First-principles data

Q: What does r²SCAN give for the (211) face of Rh3Sn in Pm-3m?
A: The surface energy is 1.73 J/m².